Simulation summary

Q: What does HSE give for neutral interstitial Ba (Ba_i) in Ga3Ba2Si [P-6m2] (periodic cell with 24 atoms)?
A: The density of states within about 0.4 eV of the Fermi level is 0.373 states/eV per atom.

Task: estimate the GGA-PBEsol result for Cd on the Mg site (Cd_Mg) in InLa2MgN [P4/mmm] (1 out of 6).
Answer: substitution energy 0.6 eV

Task: estimate the r²SCAN result for Pt2TiZrSi2 [Pmc21].
Answer: lattice constant a 3.854 Å, lattice constant b 7.454 Å and lattice constant c 6.509 Å

Q: What does r²SCAN give for neutral F at an interstitial site (F_i) in ordered Si1.5Ge0.5C [P-4m2] (periodic cell with 48 atoms) (remark: doubtful: the cell, or its vacuum, may be too small for this result)?
A: The largest shift of a host atom is 1.589 Å.

Q: What does WC give for the (110) surface of Ti2WRu [P4/mmm] (10.9 Å film)?
A: The density of states within about 0.2 eV of the Fermi level is 1.140 states/eV per atom.

Q: What does r²SCAN give for Y2PdAu3Ga4 [P-4m2]?
A: The density of states within about 0.4 eV of the Fermi level is 0.435 states/eV per atom.

Task: estimate the TASK result for InZn2SiAs4 [Fmm2].
Answer: density of states within about 0.4 eV of the Fermi level 0.370 states/eV per atom

Q: What does rev-vdW-DF2 give for an Ag2PdBa(10-10) slab [R-3m] (8.0-Å-thick slab)?
A: The density of states within about 0.2 eV of the Fermi level is 0.370 states/eV per atom.

Q: What does r²SCAN give for Ti13Si3 [Pmm2]?
A: The density of states within about 0.4 eV of the Fermi level is 0.961 states/eV per atom.

Q: What does optB86b-vdW give for an orthorhombic nickel germanide(110) slab [Pnma] (5.8-Å-thick slab)?
A: The density of states within about 0.2 eV of the Fermi level is 0.545 states/eV per atom.

Task: estimate the optB88-vdW result for pyrite-type palladium diselenide (remark: doubtful: it includes the strain energy of another functional's geometry).
Answer: formation energy -0.2 eV per atom

Q: What does r²SCAN give for neutral interstitial Br (Br_i) in CdYCsBr6 [P312] (relative to the pure elements, supercell of 27 atoms)?
A: The formation energy is 0.5 eV.

Q: What does HSE give for ZnCaSr4 [P4/mmm]?
A: The density of states within about 0.4 eV of the Fermi level is 0.922 states/eV per atom.

Q: What does r²SCAN give for C on the B site (C_B) in CeCo4B4-type Rh4YB4 (1 out of 16)?
A: The lattice constant a is 5.298 Å, the lattice constant c is 7.431 Å, the mean distance from the doped site to its nearest neighbour is 1.571 Å and the change in volume per atom is -0.239 %.

Q: What does DFT-LDA give for Ga2Zr5C3 [C2/m]?
A: The density of states within about 0.4 eV of the Fermi level is 0.351 states/eV per atom.

Q: What does HSE give for In on the Tl site (In_Tl) (6-fold site) in Tl3Cs2Br5 [C2/m] (1 out of 9) (remark: doubtful: it includes the strain energy of another functional's geometry)?
A: The substitution energy is 0.5 eV.

Q: What does GGA-PBEsol give for a neutral In monovacancy (V_In) in InAu3 [Pm-3m] (periodic cell with 32 atoms) (remark: doubtful)?
A: The density of states within about 0.4 eV of the Fermi level is 0.325 states/eV per atom.

Task: estimate the HSE result for a CuYSrSe3(010) slab [P21/m] (8.1-Å-thick slab).
Answer: ionization energy 5.5 eV

Task: estimate the HSE result for Si substituting for As (site 2 of 2) in In6PAs2Sb3 [P3m1] (1 in 6).
Answer: calculated gap between filled and empty levels 0.000 eV

Q: What does r²SCAN give for the (11-20) surface of LaAuGe [P-6m2] (11.0 Å film)?
A: The mean distance to the nearest neighbour is 2.757 Å, the distance between the film's outermost nuclei is 9.299 Å and the shortest distance between two atoms is 2.529 Å.

Task: estimate the PET-MAD-S 1.6 (machine-learned potential) result for neutral interstitial Bi (Bi_i) in Bi2Rh2Y [Pmmn] (relative to the pure elements, supercell of 30 atoms).
Answer: formation energy 2.0 eV

Q: What does MACE-MPA-0 (machine-learned potential) give for Pd4Cr [I4/m] (remark: not the ground state; without LO-TO splitting)?
A: The highest zone-center phonon is 185 cm⁻¹.

Task: estimate the DFT-LDA result for a Zn3Au3Ca(11-20) slab [P63/m] (8.3-Å-thick slab) (remark: doubtful: it includes the strain energy of another functional's geometry).
Answer: surface energy 1.4 J/m²

Task: estimate the r²SCAN result for a MnSbS2Cl(010) slab [Pnma] (3.8-Å-thick slab) (remark: not the ground state).
Answer: ionization energy 6.0 eV